Calculated properties

PBEsol ΔSCF on r²SCAN+rVV10 geometries predicts that an N atom (in a molecule with no bond to the surface; bonded to 3 C; accepting an H bond from O; one of 2 alike) of intact adsorbed tetramethylethylenediamine on (101)-oriented α-cristobalite SiO₂ with a single-silanol surface concentration of 4.9 × 10¹⁴ cm⁻² (at a coverage of 0.61/nm²) (remark: its lab check passed, but had no case like this) has a N 1s binding energy (referenced to the vacuum level of the adsorbate-free surface, calibrated to one measured line) of 405.96 eV.
HSE06 ΔSCF on r²SCAN+rVV10 geometries gives an N atom (in C7H12HfNO; bonded to 2 C and Hf; accepting an H bond from O) of the adsorbed product of the step O-Hf(C5H5)(NMe2)2* + H2O → O-Hf(C5H5)(NMe2)(OH)* + HNMe2 (earlier: HfCp(NMe2)3 binds at O-H and loses NMe2 as HNMe2) on amorphous Ta₂O₅ surface with OH at an areal density of 4.7 nm⁻² (at a coverage of 0.79/nm²) (remark: its lab check passed, but had no case like this; one small patch, and a learned potential made the glass; the surface is metastable, as it has a lower form; the product may have lower forms) a N 1s binding energy (referenced to the vacuum level of the adsorbate-free surface, calibrated to one measured line) of 402.87 eV.
PBEsol ΔSCF on r²SCAN+rVV10 geometries predicts that a surface N atom (bonded to 2 Si, and to C of the adsorbate; 0.3 Å below the adsorbate-free surface's top heavy atom; one of 2 alike) beside intact adsorbed Mo(CO)6 on bare β-Si₃N₄ (0001) surface (at a coverage of 0.67/nm²) (remark: its lab check passed, but had no case like this; the surface is metastable, as it has a lower form; at best metastable, as a reacted form is lower) has a N 1s binding energy (referenced to the vacuum level of the adsorbate-free surface, calibrated to one measured line) of 404.05 eV and a N 1s BE shift from the substrate signal of 1.23 eV.
RPBE ΔSCF on r²SCAN+rVV10 geometries predicts that an N atom (in C4H11NSi; bonded to 2 C and Si, and to Ru of the surface) of reacted SiH3(NEt2) (split into C4H11NSi (on O and Ru) and 2 × H (on Ru)) on Ru(0001), with a quarter layer of O in hcp hollows (2×2) (coverage 0.99 per nm²) (remark: its lab check passed, but had no case like this; other products may be lower) has a N 1s core-level binding energy relative to EF (calibrated against one experimental peak) of 398.59 eV.
PBEsol ΔSCF on r²SCAN+rVV10 geometries predicts that an N atom (bonded to H, C and Si, and to Hf of the surface; donating an H bond to O; one of 2 alike) of intact adsorbed SiH2(NHtBu)2 on HfO₂(-111) (monoclinic, clean surface) (at a coverage of 0.76/nm²) (remark: its lab check passed, but had no case like this; at best metastable, as a reacted form is lower) has a N 1s binding energy (referenced to the vacuum level of the adsorbate-free surface, calibrated to one measured line) of 403.49 eV.
HSE06 ΔSCF on r²SCAN+rVV10 geometries predicts that an N atom (in C9H24N3Zr; bonded to 2 C and Zr; accepting an H bond from O; one of 3 alike) of the adsorbed product of the step O-H* + Zr(NEtMe)4 → O-Zr(NEtMe)3* + HNEtMe on hydroxyl-covered (0001) face of alpha-Al₂O₃ bearing 15.3 bridged OH groups per square nanometre (at a coverage of 0.73/nm²) (remark: its lab check passed, but had no case like this; the product may have lower forms) has a N 1s binding energy (referenced to the vacuum level of the adsorbate-free surface, calibrated to one measured line) of 401.28 eV.
r²SCAN ΔSCF on r²SCAN+rVV10 geometries predicts that a surface N atom (bonded to 3 Ga, and to C of the adsorbate; 0.1 Å above the adsorbate-free surface's top heavy atom) beside reacted Pt(MeCp)Me3 (split into C8H13Pt (on Ga and N) and CH3 (on Ga)) on GaN(10-10) (clean surface) (at a coverage of 1.01/nm²) (remark: its lab check passed, but had no case like this; other products may be lower) has a N 1s binding energy (referenced to the vacuum level of the adsorbate-free surface, calibrated to one measured line) of 403.03 eV, a N 1s BE shift from the substrate signal of 1.24 eV, a N 1s XPS shift due to initial-state effects, measured from the substrate's own peak of 1.00 eV and a final-state component of the N 1s CLS (referenced to the substrate line) of 0.24 eV.
r²SCAN ΔSCF on r²SCAN+rVV10 geometries predicts that an N atom (in a molecule with no bond to the surface; bonded to H and 2 C; accepting an H bond from O, donating an H bond to O) of intact adsorbed HNMe2 on Si(100)-(2×1) with one OH and one H coadsorbed on each dimer in a non-alternating arrangement along the row (at a coverage of 0.85/nm²) (remark: the surface is metastable, as it has a lower form) has a N 1s binding energy (referenced to the vacuum level of the adsorbate-free surface, calibrated to one measured line) of 404.22 eV.
PBEsol ΔSCF on r²SCAN+rVV10 geometries gives a surface N atom (bonded to 4 Ta, and to Zn of the adsorbate; 0.2 Å above the adsorbate-free surface's top heavy atom) beside intact adsorbed ZnEt2 on distorted, bare (100) slab of cubic TaN (at a coverage of 0.65/nm²) (remark: its lab check passed, but had no case like this; the thin slab distorts; the surface is metastable, as it has a lower form; the slab is probably too thin, so it may be 0.4 eV off) a N 1s core-level binding energy relative to EF (calibrated against one experimental peak) of 397.95 eV and a N 1s BE shift from the substrate signal of -0.69 eV.
r²SCAN ΔSCF on r²SCAN+rVV10 geometries gives an N atom (bonded to N, and to 3 Al of the surface) of intact adsorbed N2O on bare Al(111) (coverage 0.91 per nm²) (remark: its lab check passed, but had no case like this; at best metastable, as a reacted form is lower) a N 1s core-level binding energy relative to EF (calibrated against one experimental peak) of 397.95 eV.
RPBE ΔSCF on r²SCAN+rVV10 geometries predicts that an N atom (bonded to 2 C and W, and to Cu of the surface; one of 2 alike) of intact adsorbed W(NtBu)2(NMe2)2 on bare Cu(111) slab (at a coverage of 0.67/nm²) (remark: its lab check passed, but had no case like this) has a N 1s core-level binding energy relative to EF (calibrated against one experimental peak) of 398.71 eV.
RPBE ΔSCF on r²SCAN+rVV10 geometries predicts that an N atom (in NH2; bonded to 2 H, and to 2 Ni of the surface) of the adsorbed product of the step NH3 → NH2* + H* (NH3 dissociates at a bond to H) on bare Ni(111) (coverage 1.20 per nm²) (remark: the product may have lower forms) has a N 1s core-level binding energy relative to EF (calibrated against one experimental peak) of 397.79 eV.